Calculated properties

Task: estimate the r²SCAN+rVV10 result for orthorhombic Ba4Be3SiO6N2 (space group Pmna).
Answer: incompressibility 110 GPa

Task: estimate the band alignment (HSE06, as a correction to r²SCAN+rVV10) result for a (100)-oriented monoclinic Pb2UO5 surface (space group P2/c) (against: water).
Answer: HER driving force of conduction-band electrons at pH 7 from HSE06 1.20 eV, OER driving force of photogenerated holes at pH 7 from HSE06 0.63 eV and min(HER margin, OER margin) at pH = 7 (HSE06, most stable surface) 0.63 eV

Task: estimate the r2SCAN result for tetragonal Zr2Ta4S (space group P4/nmm).
Answer: calculated band gap E_g 0.00 eV

Task: estimate the r2SCAN result for monoclinic LaTaO4 (space group C2/c).
Answer: energy gain on self-trapping of an excess electron 0.67 eV, self-trapped electron level depth 1.71 eV and energy level below the CBM of an electron self-trapped on Ta 1.71 eV

Task: estimate the r²SCAN+U result for tetragonal K7CuTa8O24 (space group P4mm).
Answer: formation energy per atom -2.92 eV/atom

Q: What does HSE06 give for orthorhombic SnS2 (space group Ibam)?
A: The calculated lowest direct bandgap is 3.03 eV.
Experimentally, SnS2 (CdI2 type (C6), P-3m1) has a smallest direct gap of 2.88 eV (direct transition, optical absorption).

Task: estimate the r2SCAN result for cubic BaIn2O4 (space group Fd-3m).
Answer: net magnetization 0.00 μB/atom

Q: What does r2SCAN give for CsSc2PaS4 (space group P-6m2) (remark: the magnetic order is undecided)?
A: The highest magnetic moment on any atom is 0.82 μ_B, the magnetization is 0.00 T, the magnitude of the spin polarisation P at the Fermi energy is 0.00 % and the energy gain of the FM state over the most stable alternative spin configuration is -1 meV per magnetic atom.

Task: estimate the r²SCAN+rVV10 result for orthorhombic KAlTa4Te4 (space group C222).
Answer: volumetric mass density 5.95 g/cm^3, energy above the convex hull of competing phases 25 meV atom⁻¹, cohesive energy 5.32 eV/atom and N(E_F) 0.08 per eV per atom

Q: What does r²SCAN+rVV10 give for tetragonal SrScRh3Sn2 (space group P4/nmm)?
A: The volumetric mass density is 8.03 g/cm^3, the energy above the convex hull of competing phases is -11 meV atom⁻¹, the cohesive energy is 5.23 eV/atom and the N(E_F) is 0.28 per eV per atom.

Q: What does r2SCAN give for the (210) surface of SrCaAlTaO6 (space group F-43m)?
A: The surface energy is 1.58 J/m2.

Task: estimate the HSE06 result for ordered inverse spinel Zn2TiO4.
Answer: net magnetization 0.00 μB/atom

Task: estimate the r2SCAN result for cubic TcSb (space group P2_13) (elements: metals).
Answer: lowest antisite pair formation energy 3.38 eV

Q: What does r²SCAN+rVV10 give for monoclinic As2Se3 (space group C2/m)?
A: The incompressibility is 28 GPa.
Experiment gives As2Se3 (amorphous) a bulk modulus of 14.37 GPa (298 K, adiabatic).

Task: estimate the r²SCAN (on a learned potential's structures, which DFT didn't relax again where its forces were small, with any size correction from that potential's own relaxations) result for Ca3Sc4O9 (space group C2/m) (ion: Cu, by: interstitial, directions: 1).
Answer: E_m (Cu_i, lowest-barrier path) 1.76 eV

Q: What does r²SCAN+rVV10 give for the (001) surface of Sr2HfTe4 (space group Pbam)?
A: The ionisation energy is 5.06 eV.